Calculated properties

Calculations on monoclinic Zn(HSO<sub>4</sub>)<sub>2</sub> in No. 14 with r2SCAN meta-GGA yield an average Bader volume of Zn of 8.6 Å³, an average Bader volume of H of 1.6 Å³, an average Bader volume of S of 3.5 Å³ and an average Bader volume of O of 15.6 Å³.